* gaseous PH(NH2), name: amidohydridophosphorus: ωB97M-V//ωB97X-D3(BJ) P 3p contribution to the orbital occupied by the extra electron at the optimized anion geometry 96 %, rms radius of the added electron's orbital at the anion equilibrium geometry 1.7 Å
* gaseous PMe2(SMe), name: (methanethiolato)dimethylphosphine: ωB97M-V//ωB97X-D3(BJ) (remark: the ion is at best metastable) P 3p contribution to the orbital occupied by the extra electron at the optimized anion geometry 57 %, S 3p contribution to the orbital occupied by the extra electron at the optimized anion geometry 32 %, H 1s contribution to the orbital occupied by the extra electron at the optimized anion geometry 6 %, rms radius of the added electron's orbital at the anion equilibrium geometry 2.3 Å
* gaseous P(O)H, name: hydridooxophosphorus: ωB97M-V//ωB97X-D3(BJ) P 3p contribution to the orbital occupied by the extra electron at the optimized anion geometry 69 %, O 2p contribution to the orbital occupied by the extra electron at the optimized anion geometry 26 %, excess-electron MO fraction outside the free atoms' occupied AO shells (optimized anion) 6 %, rms radius of the added electron's orbital at the anion equilibrium geometry 1.8 Å
* gaseous RuH2(PF3)4, name: dihydridotetrakis(trifluorophosphine)ruthenium: ωB97M-V//ωB97X-D3(BJ) P 3p contribution to the orbital occupied by the extra electron at the optimized anion geometry 53 %, F 2p contribution to the orbital occupied by the extra electron at the optimized anion geometry 23 %, P 3s contribution to the orbital occupied by the extra electron at the optimized anion geometry 11 %, Ru 4d contribution to the orbital occupied by the extra electron at the optimized anion geometry 8 %, excess-electron MO fraction outside the free atoms' occupied AO shells (optimized anion) 5 %, rms radius of the added electron's orbital at the anion equilibrium geometry 1.9 Å